First-principles data

At the DFT (PBEsol) level, In2AlGaP4 (indium aluminum gallium phosphide) in No. 8 shows a density ρ of 4.119 g/cm^3, a mean distance to the closest neighbouring atom of 2.412 Å, a lattice constant a of 13.84 Å, a b lattice parameter of 8.005 Å, a c lattice constant of 6.555 Å and a lattice parameter β (conventional cell) of 90.06 °.
According to DFT (PBEsol), CaZn5 in P6/mmm has a density ρ of 6.043 g/cm^3, a mean distance to the closest neighbouring atom of 2.657 Å, a lattice constant a of 5.298 Å, a c lattice constant of 4.148 Å and a Zn–neighbour distance averaged over the 6 closest atoms of 2.591 Å. In the lab, it shows a = 5.371 Å (D2d).